When RePt8 (space group No. 139) is calculated with r2SCAN+SOC, the volume per atom is 15 Å³ per atom.

When Ta2Al3In (space group No. 69) is calculated with DFT-HSE06 (remark: without LO-TO splitting), the highest-frequency Γ mode without LO–TO splitting is 356 1/cm.

We ran MS1 on Mg3ZrRh4 (space group No. 123) and found that its calculated bandgap energy is 0.0 eV.

We ran DFT (LDA) on Hg2SeTe (space group R3m) and found that its calculated bandgap energy is 0.0 eV.